DFT results

| Compound | Symmetry | Case | Method | Remark | Result |
|---|---|---|---|---|---|
| m-ZrO2 | - | N_i defect, defect charge +2, C1 point symmetry | r²SCAN | - | interatomic distance d_N–O from the defect N, averaged over 2 adjacent O atoms 1.367 Å; total spin magnetic moment 1 μB |
| m-HfO2 | - | (N_O–Ti_Hf) defect complex, q = +3, 3-coordinate O site, point group C1 | HSE06 at r2SCAN's lattice | the structure may be metastable in r2SCAN | interatomic distance d_N–O from the defect N, averaged over 2 adjacent O atoms 1.421 Å |
| InGaZnO4 | No. 10 | N_O defect, Ga/Zn row ordering, q = +4, point group C1 | RPBE at r2SCAN's lattice | further local modes may be missing | interatomic distance d_N–O from the defect N, averaged over 2 adjacent O atoms 1.373 Å |
| corundum (Al2O3) | - | N_O defect, defect charge +3, C1 point symmetry | RPBE at r2SCAN's lattice | the structure may be metastable in r2SCAN | interatomic distance d_N–O from the defect N, averaged over 2 adjacent O atoms 1.506 Å |
| rock salt MgO | - | (N_O–Na_Mg) defect complex, defect charge +3, C1 point symmetry | HSE06 at r2SCAN's lattice | - | interatomic distance d_N–O from the defect N, averaged over 2 adjacent O atoms 1.362 Å |
| ordered Hf0.5Zr0.5O2 | No. 7 | (Ga_Hf–N_O) defect complex, polar orthorhombic phase, alternating Hf and Zr (001) planes, +2 charge state, 4-fold coordinated O site, C1 symmetry | HSE06 at r2SCAN's lattice | - | interatomic distance d_N–O from the defect N, averaged over 2 adjacent O atoms 1.428 Å |